Formula & Symmetry & Case & observed & Functional & Remark & Result \\
\hline
tetragonal LiLuF$_{4}$ & - & - & - & r²SCAN & without LO-TO splitting & maximum zone-center phonon frequency (no LO-TO splitting) 488 cm-1 \\
hexagonal GaP & - & - & GaP (zincblende, F-43m): static permittivity = 11.1 (300 K) & r²SCAN & - & static ε$_{r}$ 11.1 \\
Se1 V1 & #194 & - & - & r²SCAN & - & V phonon band center 190 cm-1; Se phonon band center 165 cm-1 \\
Se4 Sn3 & #166 & at a temperature of 300 K & - & r2SCAN+rVV10 & metallic, and in good metals electrons carry most of the heat; the lattice part leaves out scattering by electrons, so may be too high & a-axis phonon thermal conductivity κ$_{ph}$ 2.4 W/mK; lattice thermal conductivity along the b axis 2.4 W/mK; lattice thermal conductivity along the c axis 0.41 W/mK \\